NiRb₃O₂, slab cut parallel to the (100) plane, around 9 angstroms thick, outermost rubidium swapped out for cesium by r2SCAN meta-GGA -> magnetic moment per atom 0.17 μ_B/atom
VWS₂Se₂ (P1, triclinic), neutral Vac_Se (site 2 of 4), supercell size: 24 atoms, reference: pure elements by r²SCAN+SOC (remark: doubtful: it includes the strain energy of another functional's geometry) -> formation energy E_f 2.46 eV
PtMn₃ (Pm-3m, cubic) by mBEEF -> magnetic moment per atom 2.14 μ_B/atom
Ag₄NdLa₂Mg₄ (Immm, orthorhombic) by PET-OMat-S (machine-learned potential) -> heat of formation -0.24 eV per atom
BiSc₃Te₂ (001) (Immm, orthorhombic), 6.2-Å-thick slab by r2SCAN meta-GGA -> density of states N(E) averaged over approximately EF ± 0.2 eV 0.594 states/eV per atom
iron monoaluminide (FeAl) (Pm-3m, cubic) by PBEsol+DMFT -> long-time d-shell moment in the paramagnet (maximum over sites) 0.559 μ_B, maximum short-time (τ = 0) d-shell moment 1.721 μ_B
HfMoNi6 (P-6m2), Co substituting for Ni (site 1 of 2), 1 in 18 by r2SCAN meta-GGA -> cell length a 5.125 Å, c 4.240 Å, mean dopant-site bond length (CN = 12) 2.558 Å, volumetric strain based on volume per atom -0.198 %
PdFe₄Hf₅ (110) (P4/mmm, tetragonal), 8.7-Å-thick slab by r2SCAN meta-GGA -> work function Φ 4.32 eV